{"compound": "4H-silicon carbide", "system": "Al dopant on a Si site complexed with a vacancy on the C sublattice (AlSi–VC), 4H polytype, charge -2, spin 1/2, on the hexagonal site of Si and the quasi-cubic site of C, about Cs symmetry, nucleus: C with 3 Si at 1.84 to 1.86 Å and 1 Al at 2.05 Å, 3.57 Å from the atom with the most spin, mean of 2 alike", "method": "r²SCAN on HSE06 geometries", "remark": "in a test radical the isotropic part was over 25% off the all-electron value", "carbon-13 contact hyperfine coupling [MHz]": 12.3, "dipolar ¹³C hyperfine coupling constant T (A∥ = a_iso + 2T) [MHz]": 1.81}
{"compound": "cubic carbon", "space_group": "Fd-3m, cubic", "system": "divacancy (VC–VC), charge 0, spin 1, about C2 symmetry, nucleus: C with 4 C at 1.54 to 1.57 Å, 3.86 Å from the atom with the most spin, mean of 2 alike", "method": "HSE06", "remark": "the ground state is unsure; may be spin-contaminated", "carbon-13 contact hyperfine coupling [MHz]": 12.6, "dipolar ¹³C hyperfine coupling constant T (A∥ = a_iso + 2T) [MHz]": 1.97, "Voronoi spin population of the atom [electrons]": 0.029, "integrated s spin density inside the atomic PAW sphere [electrons]": 0.004, "Np↑ − Np↓ in the atom's PAW sphere [electrons]": 0.018}